First-principles data

Compound	Symmetry	Theory	Mean nearest-neighbour (NN) distance of lead for a coordination number of 12 [Å]
orthorhombic SrPbHfTiO6	Pmmm	DFT-PBEsol	2.854